Calculated properties

crystal; symmetry; system; theory; remark; result
GaP; F-43m; recoiling P atom, bonded to 4 Ga, 144-atom cell at 0 K, kicked along [-0.2 -1 -0.57], 29° from pointing at a bonded neighbour, on a line that passes 1.1 Å from the Ga atom 2.1 Å ahead, one trajectory after a recoil of 20.6 eV; DFT (r2SCAN); "not checked against measurements; may be off, as a trajectory didn't conserve energy well"; highest potential energy of any trajectory frame, referenced to the ideal crystal 17.17 eV
GaN; P63mc; recoiling N atom, wurtzite structure, bonded to 4 Ga, 192-atom cell at 0 K, kicked about 3° off the line of one of its bonds, towards that neighbour, 3° from pointing at a bonded neighbour, 71° from the c axis, on a line that passes 0.1 Å from the Ga atom 1.9 Å ahead, one trajectory after a recoil of 29.7 eV; r2SCAN molecular dynamics; -; "PE at 25.94 fs, referenced to the perfect lattice 10.37 eV; PE at 39 fs, referenced to the perfect lattice 20.00 eV; PE at 58.17 fs, referenced to the perfect lattice 20.29 eV; PE at 88.88 fs, referenced to the perfect lattice 23.60 eV; PE at 132.32 fs, referenced to the perfect lattice 20.18 eV; PE at 195.67 fs, referenced to the perfect lattice 14.44 eV"
hafnium dioxide; -; Hf PKA, monoclinic P2_1/c baddeleyite structure with a < b < c and β = 99°, CN = 7 (O), 192-atom cell, 0 K, knock-on about 3° from the direction straight at one bonded neighbour, 3° off aiming at a bonded neighbour, 112° to [001], line of flight 0.2 Å from the O atom 2.0 Å in front, one MD trajectory after a 51.4 eV recoil; PBEsol on r2SCAN geometries; not checked against measurements; highest potential energy of any trajectory frame, referenced to the ideal crystal 31.66 eV
WS2; -; recoiling W atom, 2H polytype, bonded to 6 S, 150-atom cell at 0 K, at r2SCAN+rVV10's lattice, kicked along [-0.32 1 -0.68 -0.47], 16° from pointing at a bonded neighbour, on a line that passes 0.7 Å from the S atom 2.3 Å ahead, one trajectory after a recoil of 18.8 eV; DFT (r2SCAN); not checked against measurements; highest potential energy of any trajectory frame, referenced to the ideal crystal 15.51 eV
cubic boron nitride; F-43m, no. 216; B PKA, 184-atom simulation box at 0 K, one trajectory at recoil energy 35.7 eV, 4 bonded N neighbours, knock-on direction tilted approx. 3° from [100] and 53° from the direction towards one of them, B atom 3.6 Å forward along the recoil axis and 0.2 Å off it; RPBE on r2SCAN geometries; not checked against measurements; highest potential energy of any trajectory frame, referenced to the ideal crystal 26.93 eV
ordered In0.5Ga0.5As; -; Ga PKA, CuAu-ordered zinc-blende lattice, recoiling atom coordinated by 4 As, 144-atom supercell at 0 K, launched along [0.32 -1 -0.62] (23° from the nearest bonded neighbour), 1.0 Å impact parameter on the As atom 2.3 Å ahead, one trajectory, recoil energy 24.8 eV; HSE06 on r2SCAN geometries; not checked against measurements; highest potential energy of any trajectory frame, referenced to the ideal crystal 20.57 eV
disilicon dinitride oxide; -; O PKA, Si2N2O-type structure (a > b > c), 2 Si neighbours, 200 atoms, 0 K, knock-on launched ≈3° from [001], 79° off the nearest bonded-neighbour direction, 0.2 Å impact parameter with the O atom 4.8 Å ahead, single 17.2 eV recoil; PBEsol on r2SCAN geometries; "not checked against measurements; may be off, as a trajectory didn't conserve energy well"; highest potential energy of any trajectory frame, referenced to the ideal crystal 12.83 eV
cubic aluminum antimonide; F-43m, no. 216; Al PKA, E_PKA = 20.6 eV, one run, T = 0 K, 144 atoms, CN = 4 (Sb), initial velocity along [-1 0.15 0.55], 46° off the PKA→bonded neighbor vector, impact parameter b = 1.2 Å to Sb 5.0 Å ahead; RPBE on r2SCAN geometries; not checked against measurements; highest potential energy of any trajectory frame, referenced to the ideal crystal 16.03 eV